Relaxed structures from a DFT study of interstitial H in amorphous In-Hf-Zn oxide (In:Hf:Zn = 3:1:2)

They can include metastable forms and reference structures, such as a clean host or a free molecule. Learned potentials proposed many of the starting structures, and made any amorphous part.

A periodic cell (HHf10In30O85Zn20, charge -1), relaxed in HSE06:
146
Lattice="12.2257 0 0 0 12.2257 0 0 0 12.2257" pbc="T T T"
Hf 6.867 0.622 0.043
Zn 11.464 2.11 0.044
O 10.568 3.895 0.167
O 4.79 7.916 0.379
In 6.225 6.371 0.529
In 3.023 6.672 0.485
O 7.867 5.027 0.716
O 8.051 7.748 0.688
O 10.495 9.475 0.734
O 4.598 4.952 0.816
Zn 9.441 6.17 0.81
O 8.784 11.819 0.775
In 2.991 3.069 0.892
In 0.091 4.686 0.889
O 2.964 0.852 0.994
O 0.916 2.544 1.111
In 8.292 9.837 1.076
O 8.261 2.094 1.193
In 2.321 9.751 1.227
O 11.34 0.537 1.311
O 2.02 5.072 1.392
O 11.304 6.564 1.355
O 6.095 0.409 1.885
O 4.178 10.199 2.11
O 0.771 10.805 2.09
Hf 1.029 0.676 2.167
In 8.45 3.92 2.343
O 2.706 7.883 2.252
In 9.523 0.841 2.366
Zn 4.81 8.356 2.476
Zn 11.271 9.965 2.529
O 6.098 6.743 2.594
In 4.239 12.212 2.571
Zn 4.99 4.817 2.76
O 3.439 3.186 2.956
O 7.777 9.462 2.984
O 12.051 4.454 3.055
O 9.135 5.901 3.182
Zn 6.589 1.661 3.288
O 6.611 3.673 3.35
O 9.69 2.713 3.381
In 11.181 6.372 3.412
In 1.913 4.614 3.491
O 2.444 0.068 3.566
O 10.131 11.311 3.604
In 7.743 7.434 3.658
O 10.998 8.424 3.745
O 0.188 1.457 3.826
O 3.683 5.607 4.065
O 8.043 0.682 4.24
O 4.963 1.193 4.288
In 2.551 7.6 4.274
In 11.334 3.101 4.498
O 0.792 6.418 4.544
O 4.627 8.057 4.493
Hf 8.223 10.735 4.604
Zn 11.259 0.07 4.875
Zn 2.14 11.023 4.934
In 3.885 2.806 5.058
Zn 7.105 4.373 5.062
O 6.321 10.965 5.114
O 1.445 9.187 5.248
O 8.32 8.788 5.335
O 1.88 3.618 5.392
O 6.972 6.321 5.395
Zn 5.29 9.437 5.536
In 11.747 8.376 5.609
In 4.78 6.281 5.822
O 10.52 1.657 5.903
O 0.653 11.953 5.853
Zn 1.429 1.561 6.014
O 5.301 4.094 5.956
O 11.391 4.541 6.015
In 5.016 0.075 6.091
O 3.667 10.447 6.138
Hf 8.432 1.395 6.189
O 8.383 3.551 6.297
O 8.999 11.535 6.294
O 2.841 6.948 6.357
O 3.304 1.281 6.526
In 1.145 5.441 6.517
O 9.888 6.872 6.538
O 6.525 1.317 6.901
Hf 7.845 7.61 6.86
O 6.11 8.621 7.149
Hf 9.823 4.856 7.224
In 2.467 8.907 7.158
O 11.083 9.575 7.213
O 0.324 7.329 7.289
Zn 0.152 11.023 7.448
Zn 11.295 1.865 7.699
O 0.954 2.193 7.802
In 6.278 4.287 7.84
O 5.095 5.987 7.91
O 7.927 5.67 7.978
Zn 2.947 0.072 8.226
O 8.638 1.104 8.206
O 4.863 11.897 8.229
Zn 5.615 10.11 8.336
In 9.408 11.248 8.348
O 11.281 0.03 8.406
Hf 10.829 7.894 8.385
O 1.822 10.605 8.353
O 1.676 4.842 8.469
O 8.827 8.388 8.451
O 10.399 3.379 8.578
O 10.732 5.879 8.769
O 7.313 11.051 8.886
Hf 6.518 0.83 9.043
O 2.737 8.158 9.094
O 5.805 2.869 9.18
Hf 1.74 3.01 9.451
In 4.662 7.112 9.585
In 1.473 6.531 9.694
O 2.191 0.93 9.843
Zn 9.438 1.987 9.768
O 12.166 8.242 9.863
O 5.484 8.973 9.913
Zn 0.26 0.34 9.957
In 8.075 6.301 10.076
In 7.691 9.368 10.206
O 9.634 10.308 10.221
In 1.681 9.684 10.32
O 8.757 4.206 10.363
Hf 10.798 4.612 10.395
O 0.157 3.223 10.47
O 7.839 1.278 10.611
O 6.055 5.716 10.652
O 3.242 6.091 10.727
O 5.393 0.375 10.812
O 10.786 1.041 10.837
O 3.131 3.194 11.017
In 5.07 3.872 10.979
O 0.348 11.042 11.133
O 0.213 5.776 11.183
O 9.961 6.555 11.156
Zn 3.47 0.279 11.312
O 3.205 10.513 11.579
Zn 5.003 9.718 11.741
Zn 7.877 3.307 11.822
In 10.606 11.355 11.81
H 8.202 7.784 11.945
In 11.603 7.844 11.91
O 6.798 10.487 11.968
O 1.489 8.307 12.078
O 6.059 2.602 12.216

A periodic cell (HHf10In30O85Zn20, charge -1), relaxed in r2SCAN:
146
Lattice="12.2257 0 0 0 12.2257 0 0 0 12.2257" pbc="T T T"
O 6.008 2.652 0.043
O 7.95 7.98 -0.001
Hf 6.872 0.597 0.134
Zn 11.41 2.119 0.137
O 10.607 3.896 0.15
In 3.094 6.689 0.44
O 4.778 8.035 0.426
In 6.316 6.588 0.514
Zn 9.332 6.554 0.555
O 7.954 5.186 0.659
O 4.683 5.117 0.8
O 10.544 9.429 0.784
In 2.936 3.005 0.875
In 0.076 4.748 0.877
O 2.927 0.812 1.023
O 8.735 11.807 0.992
In 8.292 9.766 1.085
O 8.261 2.131 1.234
O 0.877 2.523 1.165
O 2.046 5.067 1.311
O 11.163 6.619 1.286
In 2.318 9.764 1.25
O 11.313 0.529 1.395
O 6.087 0.481 1.958
Hf 1.018 0.692 2.234
O 2.71 7.887 2.22
O 4.16 10.238 2.192
O 0.777 10.818 2.169
In 8.573 4.047 2.284
In 9.477 0.854 2.5
Zn 4.864 8.411 2.489
In 4.247 0.03 2.634
O 6.221 6.877 2.589
Zn 11.253 9.97 2.587
Zn 5.056 4.819 2.69
O 3.453 3.208 2.905
O 12.062 4.504 3.019
O 7.955 9.391 3.05
Zn 6.634 1.757 3.302
O 9.754 2.773 3.341
O 6.671 3.752 3.269
In 1.927 4.678 3.428
O 9.131 5.879 3.388
In 11.16 6.396 3.385
O 2.463 0.197 3.646
O 10.145 11.28 3.693
O 10.943 8.434 3.8
O 0.221 1.479 3.927
In 7.773 7.435 3.86
O 3.731 5.64 3.963
In 2.636 7.621 4.235
O 8.064 0.725 4.282
O 5.015 1.257 4.325
In 11.347 3.151 4.527
O 0.83 6.502 4.479
O 4.7 8.093 4.5
Hf 8.24 10.649 4.708
Zn 11.252 0.033 4.949
In 3.801 2.794 5.006
Zn 7.164 4.332 5.016
Zn 2.203 11.093 4.956
O 6.355 11.059 5.14
O 1.644 9.235 5.221
O 1.832 3.677 5.341
O 6.934 6.235 5.462
In 11.985 8.426 5.535
Zn 5.34 9.51 5.525
O 8.01 8.776 5.606
In 4.769 6.225 5.759
O 10.557 1.657 5.934
O 5.248 4.065 5.879
O 11.339 4.727 5.899
O 0.657 11.903 5.893
Zn 1.382 1.533 5.966
In 5.07 0.18 6.149
O 8.517 3.511 6.114
O 3.738 10.587 6.133
Hf 8.47 1.431 6.208
O 9.052 11.556 6.302
O 2.885 6.927 6.351
In 1.14 5.462 6.497
O 3.275 1.322 6.55
O 6.532 1.534 6.992
O 9.525 6.967 6.973
Hf 7.434 7.399 7.14
In 2.706 8.953 7.142
O 11.167 9.523 7.081
Hf 9.83 4.86 7.24
O 0.334 7.309 7.228
O 5.776 8.685 7.253
Zn 0.179 10.955 7.493
In 6.202 4.038 7.739
Zn 11.286 1.778 7.757
O 0.937 2.172 7.766
O 5.457 6.097 7.804
O 7.916 5.239 8.013
Zn 2.943 0.088 8.206
O 8.666 1.093 8.246
O 1.891 10.598 8.348
In 9.403 11.201 8.319
O 4.891 11.979 8.278
O 1.787 4.811 8.43
Hf 10.83 7.905 8.368
O 10.427 3.356 8.534
Zn 5.612 10.188 8.465
O 11.284 12.168 8.477
O 10.951 5.799 8.702
O 7.349 11.083 8.989
O 7.574 7.662 9.125
O 2.874 8.16 9.069
Hf 6.518 0.873 9.155
O 9.603 9.298 9.153
O 5.727 2.882 9.313
Hf 1.785 2.971 9.402
In 4.846 7.204 9.508
In 1.581 6.511 9.654
Zn 9.435 1.985 9.828
O 0.082 8.186 9.812
O 2.173 0.893 9.855
Zn 0.256 0.307 10.035
In 8.108 5.897 10.065
O 5.518 9.09 10.076
Hf 10.897 4.56 10.338
In 1.723 9.673 10.299
O 0.216 3.199 10.435
O 8.861 3.945 10.434
In 7.714 9.401 10.364
O 3.41 6.072 10.65
O 7.847 1.242 10.696
O 6.135 5.797 10.69
O 5.384 0.39 10.874
O 10.805 1.037 10.897
O 9.958 6.509 10.915
O 3.117 3.185 11.026
H 9.181 10.634 11.023
In 5.024 4.016 11.071
O 0.252 10.935 11.126
O 0.266 5.785 11.171
Zn 3.468 0.311 11.328
O 3.164 10.567 11.61
In 11.688 7.86 11.846
Zn 4.976 9.841 11.832
Zn 7.82 3.285 11.902
In 10.597 11.401 11.995
O 1.564 8.293 12.056
O 6.74 10.611 12.1

A periodic cell (HHf10In30O85Zn20, charge -1), relaxed in HSE06:
146
Lattice="12.2257 0 0 0 12.2257 0 0 0 12.2257" pbc="T T T"
O 6.024 2.659 0.037
Hf 6.87 0.599 0.124
Zn 11.419 2.111 0.129
O 10.628 3.89 0.14
O 4.767 8.017 0.411
In 6.319 6.594 0.525
In 3.094 6.684 0.452
Zn 9.324 6.546 0.564
O 7.95 5.182 0.705
O 4.699 5.134 0.802
O 10.552 9.426 0.777
In 2.896 2.992 0.872
In 0.072 4.753 0.884
O 2.912 0.814 1.022
O 8.74 11.813 0.981
In 8.293 9.772 1.068
O 0.868 2.516 1.177
In 2.314 9.755 1.24
O 8.239 2.135 1.268
O 2.042 5.06 1.313
O 11.169 6.614 1.282
O 11.312 0.527 1.401
O 6.054 0.488 1.936
O 0.78 10.814 2.144
Hf 1.014 0.683 2.243
O 2.706 7.887 2.219
O 4.149 10.241 2.166
In 8.544 4.051 2.332
In 9.477 0.856 2.49
Zn 4.862 8.423 2.485
In 4.234 0.023 2.622
O 6.26 6.968 2.574
Zn 11.25 9.968 2.585
Zn 5.015 4.738 2.675
O 3.453 3.21 2.895
O 12.074 4.513 3.026
O 8.019 9.404 3.037
Zn 6.627 1.739 3.292
O 9.772 2.777 3.317
O 6.657 3.75 3.304
In 1.933 4.677 3.434
O 9.146 5.895 3.395
In 11.172 6.402 3.37
O 2.461 0.163 3.633
O 10.154 11.297 3.693
O 10.992 8.424 3.8
O 0.242 1.498 3.942
In 7.794 7.451 3.859
O 3.74 5.635 3.958
In 2.633 7.613 4.23
O 8.071 0.731 4.274
O 5 1.258 4.321
In 11.338 3.154 4.52
O 0.84 6.489 4.476
O 4.674 8.098 4.505
Hf 8.244 10.663 4.691
Zn 11.255 0.049 4.954
In 3.814 2.797 5.019
Zn 2.207 11.086 4.976
Zn 7.132 4.336 5.059
O 6.349 11.058 5.1
O 1.655 9.216 5.234
O 1.874 3.696 5.342
O 6.915 6.252 5.461
In 12.007 8.404 5.537
Zn 5.346 9.508 5.523
O 8.014 8.778 5.58
In 4.762 6.242 5.748
O 10.554 1.661 5.929
O 5.232 4.078 5.924
O 11.354 4.691 5.922
O 0.659 11.898 5.893
Zn 1.389 1.527 5.966
In 5.076 0.169 6.137
O 8.521 3.51 6.107
O 3.742 10.575 6.149
Hf 8.466 1.431 6.211
O 2.883 6.925 6.349
O 9.037 11.557 6.302
O 3.283 1.308 6.531
In 1.147 5.45 6.499
O 6.537 1.484 6.98
O 9.521 6.963 6.955
Hf 7.44 7.414 7.132
In 2.71 8.947 7.143
O 11.192 9.503 7.062
Hf 9.821 4.856 7.238
O 0.311 7.271 7.217
O 5.818 8.712 7.245
Zn 0.172 10.953 7.492
Zn 11.294 1.797 7.747
O 0.949 2.183 7.762
In 6.148 4.12 7.795
O 5.435 6.144 7.814
O 7.9 5.244 8.007
Zn 2.952 0.073 8.205
O 8.664 1.101 8.246
In 9.395 11.22 8.314
O 4.898 11.975 8.271
O 1.78 4.819 8.44
Hf 10.824 7.909 8.353
O 1.885 10.584 8.35
O 10.421 3.361 8.542
Zn 5.634 10.191 8.476
O 11.275 12.177 8.461
O 10.9 5.809 8.714
O 7.36 11.093 9.013
Hf 6.516 0.879 9.145
O 7.618 7.667 9.118
O 2.865 8.157 9.064
O 9.616 9.327 9.129
O 5.703 2.891 9.3
Hf 1.786 2.974 9.405
In 4.828 7.204 9.541
In 1.578 6.511 9.662
O 2.174 0.9 9.847
Zn 9.432 1.986 9.833
O 0.075 8.169 9.809
Zn 0.247 0.3 10.022
In 8.115 5.906 10.058
O 5.538 9.071 10.073
Hf 10.897 4.566 10.343
In 1.71 9.662 10.297
O 0.214 3.19 10.425
O 8.862 3.966 10.444
In 7.728 9.395 10.358
O 7.835 1.26 10.691
O 6.143 5.786 10.691
O 3.396 6.091 10.663
O 5.383 0.396 10.869
O 10.798 1.019 10.903
O 9.954 6.505 10.938
O 3.121 3.202 11.039
In 5.033 4.006 11.094
H 9.175 10.584 11.062
O 0.24 10.926 11.102
O 0.267 5.778 11.17
Zn 3.465 0.294 11.324
O 3.155 10.55 11.598
In 11.684 7.849 11.841
Zn 4.979 9.825 11.829
Zn 7.843 3.296 11.928
In 10.609 11.393 12.001
O 1.549 8.292 12.056
O 6.739 10.611 12.102
O 7.945 7.983 12.223

A periodic cell (HHf10In30O85Zn20, charge -1), relaxed in r2SCAN:
146
Lattice="12.2257 0 0 0 12.2257 0 0 0 12.2257" pbc="T T T"
Zn 11.405 2.058 0.006
Hf 6.753 0.755 0.115
O 10.577 3.866 0.077
O 4.823 8 0.446
O 6.157 10.763 0.447
In 3.107 6.676 0.49
O 7.906 5.025 0.634
In 6.344 6.513 0.634
O 8.692 11.736 0.632
Zn 9.391 6.308 0.685
O 10.574 9.443 0.701
O 4.67 5.09 0.786
In 2.969 3.009 0.866
In 0.079 4.644 0.87
In 8.146 9.684 0.882
O 2.912 0.804 0.996
O 8.235 2.087 1.115
O 0.869 2.508 1.077
O 11.289 0.472 1.253
O 2.032 5.054 1.331
O 11.242 6.507 1.341
O 8.111 7.616 1.29
In 2.358 9.772 1.262
H 5.625 10.691 1.274
O 5.972 0.704 1.955
Hf 0.959 0.641 2.148
O 0.753 10.766 2.136
In 9.443 0.768 2.282
In 8.506 3.93 2.271
O 2.72 7.904 2.272
O 4.18 10.272 2.271
Zn 11.213 9.928 2.543
Zn 4.778 8.377 2.583
In 4.174 0.101 2.677
O 5.982 6.743 2.727
Zn 4.983 4.863 2.757
O 3.461 3.2 2.913
O 7.667 9.678 2.92
O 12.038 4.434 3.017
O 9.698 2.645 3.283
O 6.64 3.764 3.291
Zn 6.546 1.816 3.401
In 11.096 6.32 3.426
In 1.888 4.617 3.456
O 9.067 5.738 3.48
In 7.803 7.54 3.481
O 2.364 0.132 3.631
O 10.077 11.313 3.581
O 10.866 8.387 3.745
O 0.101 1.424 3.773
O 3.613 5.636 4.045
O 7.962 0.726 4.25
In 2.452 7.626 4.294
O 4.932 1.251 4.377
In 11.296 3.094 4.464
O 0.718 6.426 4.551
O 4.515 8.113 4.586
Hf 8.135 10.774 4.574
Zn 11.193 0.067 4.851
Zn 7.259 4.561 4.923
Zn 2.064 10.993 4.921
In 3.823 2.856 5.076
O 6.26 10.989 5.22
O 8.28 8.84 5.321
O 1.297 9.189 5.26
O 1.817 3.601 5.364
O 6.93 6.418 5.397
Zn 5.174 9.489 5.635
In 11.56 8.313 5.672
O 5.321 4.134 5.812
In 4.745 6.286 5.792
O 0.585 11.956 5.843
O 10.491 1.687 5.884
O 11.361 4.624 5.926
Zn 1.42 1.517 6.011
In 4.994 0.134 6.161
Hf 8.405 1.457 6.165
O 8.41 3.592 6.197
O 3.542 10.497 6.2
O 8.979 11.611 6.261
O 2.782 6.915 6.386
In 1.097 5.48 6.533
O 3.284 1.319 6.623
O 9.859 7.012 6.602
Hf 7.79 7.601 6.812
O 6.487 1.479 6.958
Hf 9.84 4.919 7.184
O 6.102 8.657 7.195
In 2.314 8.865 7.178
O 10.926 9.595 7.249
O 0.297 7.439 7.402
Zn 0.097 10.994 7.419
Zn 11.295 1.899 7.66
In 6.281 4.141 7.669
O 0.949 2.225 7.763
O 7.904 5.56 7.873
O 5.121 5.918 7.876
O 8.638 1.181 8.203
Zn 2.956 12.205 8.219
In 9.457 11.332 8.279
O 4.922 11.881 8.273
O 11.32 0.088 8.373
Zn 5.785 10.149 8.4
O 1.739 10.592 8.377
O 10.469 3.45 8.493
O 1.653 4.842 8.479
Hf 10.723 8.072 8.62
O 10.677 5.951 8.773
O 8.54 7.99 8.779
O 7.446 11.1 9.033
Hf 6.505 0.928 9.102
O 2.815 8.182 9.125
O 5.805 2.97 9.251
Hf 1.772 2.975 9.412
In 4.75 7.162 9.47
In 1.553 6.535 9.708
O 2.204 0.902 9.818
Zn 9.412 2.035 9.779
O 10.039 9.96 9.818
Zn 0.259 0.346 9.944
In 8.184 6.09 9.92
O 0.029 8.218 9.929
O 5.67 8.96 9.945
O 8.829 4.074 10.307
Hf 10.88 4.58 10.32
In 1.67 9.694 10.344
O 0.168 3.155 10.426
In 7.947 9.425 10.351
O 7.794 1.334 10.648
O 3.411 6.036 10.681
O 6.25 5.977 10.676
O 5.368 0.431 10.808
O 10.719 0.975 10.792
O 3.127 3.208 11.007
In 5.008 4.13 10.988
O 9.879 6.642 11.053
O 0.214 5.771 11.159
O 0.382 11.093 11.18
Zn 3.455 0.283 11.311
Zn 4.941 9.653 11.593
O 3.196 10.524 11.583
Zn 7.812 3.326 11.769
In 10.608 11.276 11.786
In 11.673 7.834 11.966
O 1.579 8.267 12.089
O 5.97 2.724 12.178

A periodic cell (HHf10In30O85Zn20, charge -1), relaxed in HSE06:
146
Lattice="12.2257 0 0 0 12.2257 0 0 0 12.2257" pbc="T T T"
Zn 11.429 2.088 0.011
Hf 6.755 0.772 0.114
O 10.596 3.882 0.083
O 4.807 7.985 0.428
O 6.172 10.767 0.438
In 3.092 6.68 0.488
In 6.338 6.518 0.626
O 7.895 5.024 0.681
Zn 9.378 6.311 0.698
O 10.584 9.457 0.691
O 8.715 11.756 0.662
O 4.67 5.102 0.784
In 8.159 9.697 0.844
In 2.939 3.012 0.876
In 0.077 4.674 0.879
O 2.897 0.815 1.008
O 0.868 2.521 1.105
O 8.209 2.097 1.163
O 11.29 0.521 1.303
O 2.029 5.061 1.335
O 11.25 6.53 1.323
O 8.083 7.633 1.25
In 2.34 9.772 1.25
H 5.652 10.708 1.264
O 5.94 0.698 1.939
O 0.748 10.792 2.099
Hf 0.975 0.661 2.182
O 4.163 10.272 2.235
In 9.427 0.791 2.316
In 8.478 3.951 2.325
O 2.703 7.91 2.265
Zn 4.757 8.378 2.57
Zn 11.218 9.934 2.554
In 4.166 0.084 2.67
Zn 4.984 4.875 2.749
O 5.988 6.765 2.714
O 3.445 3.203 2.915
O 7.723 9.692 2.885
O 12.054 4.46 3.028
O 9.725 2.676 3.265
O 6.621 3.759 3.328
Zn 6.534 1.796 3.385
O 9.093 5.792 3.422
In 11.114 6.346 3.396
In 7.804 7.552 3.445
In 1.896 4.616 3.462
O 2.372 0.099 3.63
O 10.093 11.332 3.59
O 0.162 1.469 3.83
O 10.915 8.394 3.752
O 3.615 5.646 4.033
O 7.981 0.735 4.235
In 2.455 7.618 4.285
O 4.922 1.245 4.373
In 11.29 3.113 4.469
O 0.708 6.445 4.562
O 4.502 8.121 4.58
Hf 8.143 10.763 4.561
Zn 11.213 0.081 4.859
Zn 7.19 4.511 4.998
Zn 2.09 10.994 4.964
In 3.825 2.843 5.079
O 6.259 11 5.169
O 8.243 8.803 5.27
O 1.342 9.175 5.27
O 1.859 3.635 5.374
O 6.895 6.388 5.404
Zn 5.194 9.49 5.624
In 11.629 8.278 5.657
In 4.731 6.299 5.782
O 10.499 1.678 5.881
O 5.28 4.131 5.871
O 0.596 11.941 5.854
Zn 1.418 1.516 6.005
O 11.382 4.602 5.952
O 8.463 3.572 6.147
In 5.015 0.131 6.159
Hf 8.414 1.454 6.168
O 3.568 10.486 6.23
O 8.96 11.598 6.257
O 2.783 6.91 6.377
In 1.109 5.471 6.537
O 3.287 1.296 6.597
O 9.836 6.994 6.605
Hf 7.776 7.574 6.79
O 6.5 1.456 6.957
Hf 9.837 4.902 7.184
O 6.136 8.691 7.175
In 2.341 8.855 7.18
O 10.96 9.562 7.173
O 0.303 7.396 7.392
Zn 0.087 10.974 7.421
Zn 11.3 1.9 7.66
In 6.192 4.207 7.74
O 0.957 2.224 7.764
O 7.884 5.505 7.867
O 5.114 5.997 7.88
O 8.644 1.178 8.204
Zn 2.962 12.19 8.212
In 9.448 11.333 8.261
O 4.935 11.883 8.268
O 11.307 0.078 8.368
Zn 5.804 10.146 8.415
O 1.737 10.572 8.378
O 10.461 3.441 8.507
O 1.665 4.837 8.484
Hf 10.704 8.073 8.573
O 10.64 5.943 8.779
O 8.495 7.932 8.772
O 7.456 11.11 9.047
Hf 6.508 0.924 9.103
O 2.803 8.171 9.123
O 5.766 2.968 9.256
Hf 1.769 2.972 9.417
In 4.734 7.169 9.517
In 1.538 6.531 9.697
O 10.032 9.865 9.662
O 2.199 0.899 9.813
Zn 9.416 2.024 9.789
Zn 0.247 0.325 9.933
In 8.189 6.071 9.907
O 0.018 8.194 9.906
O 5.667 8.953 9.953
O 8.834 4.073 10.328
Hf 10.877 4.59 10.327
In 7.989 9.417 10.327
In 1.65 9.675 10.337
O 0.167 3.153 10.424
O 7.793 1.337 10.65
O 6.253 5.948 10.674
O 3.387 6.048 10.691
O 5.369 0.439 10.813
O 10.731 0.97 10.822
O 3.125 3.21 11.027
In 5.006 4.116 11.021
O 9.864 6.623 11.067
O 0.216 5.768 11.154
O 0.345 11.063 11.153
Zn 3.449 0.277 11.312
Zn 4.937 9.66 11.601
O 3.173 10.516 11.571
Zn 7.837 3.341 11.809
In 11.652 7.838 11.932
In 10.656 11.345 11.913
O 1.554 8.275 12.088
O 5.988 2.729 12.176
